First-principles data

Q: What does ωB97M-V/SMD//B3LYP-D4 give for the second transition state in the aqueous cleavage of the Si-C bond of SiF3-CH=CH2 (a cluster model of a low-k film, as made or after a plasma) by OH⁻ (3 further explicit waters, etchant at 1 mol/L, associative path; at this point: Si-O forms)?
A: The Wiberg index of the scissile Si–C bond to the leaving group is 0.72, the q_IAO(central Si) is 1.88 e, the IAO atomic charge on the departing C atom is -0.58 e and the Wiberg index of the developing Si···O bond is 0.07.

Task: estimate the ωB97M-V/SMD//B3LYP-D4 result for the second transition state in the aqueous cleavage of the Si-C bond of Si(OH)2-CH2 in the ring Si(OH)2CH2(SiH2CH2)2 (a cluster model of SiC or SiCO) by HF (3 further explicit waters, etchant at 1 mol/L, associative path; at this point: Si-C breaks and 2 H transfers).
Answer: Wiberg index of the scissile Si–C bond to the leaving group 0.15, q_IAO(central Si) 1.84 e and IAO atomic charge on the departing C atom -1.23 e

Task: estimate the ωB97M-V/SMD//B3LYP-D4 result for the second transition state in the aqueous cleavage of the Si-C bond of SiF3-C6H5 (a cluster model of a low-k film, as made or after a plasma) by water (3 further explicit waters, in pure water, associative path; at this point: Si-C breaks and 3 H transfers).
Answer: Wiberg index of the scissile Si–C bond to the leaving group 0.55, q_IAO(central Si) 1.95 e and IAO atomic charge on the departing C atom -0.54 e

Q: What does ωB97M-V/SMD//B3LYP-D4 give for the third transition state in the aqueous cleavage of the Si-C bond of SiF3-CH2NH2 (a cluster model of a low-k film, as made or after a plasma) by HF (3 further explicit waters, etchant at 1 mol/L, associative path; at this point: Si-C breaks and H transfer)?
A: The Wiberg index of the scissile Si–C bond to the leaving group is 0.26, the q_IAO(central Si) is 2.00 e and the IAO atomic charge on the departing C atom is -0.58 e.